compound & system & theory & remark & result \\
\hline
a-InGaZnO$_4$ model prepared by cooling at 3 K/ps & metal atom (of those within 4 Å) whose 1s level changes most at an O vacancy (charge +2) & HSE06 ΔSCF on r2SCAN geometries & not checked against measurements; a learned potential made the glass; some sites include a lasting rearrangement of the glass & 1σ spread of the In 3d core-level binding-energy shift over 11 sites where that atom is In 0.29 eV; 1σ spread of the Zn 2p core-level binding-energy shift over 11 sites where that atom is Zn 0.30 eV \\
amorphous In-Ga mixed oxide with a molar In-to-Ga ratio of 3:1 & nearest metal to an H on metal at an O vacancy holding one H (charge +1) & r2SCAN ΔSCF & not checked against measurements; a learned potential made the glass; some sites include a lasting rearrangement of the glass & 1σ spread of the In 3d core-level binding-energy shift over 5 sites where that atom is In 0.11 eV \\